Simulation summary

HSE06 run on SrRuO3 (SRO) (space group I4/mcm), Zr_Sr center, 1 out of 8 (remark: doubtful: it includes the strain energy of another functional's geometry) finished: substitution energy = -1.2 eV
SCAN run on MgGa2Se3Te (space group C2) finished: hole mass (harmonic mean over directions) = 0.421 m_e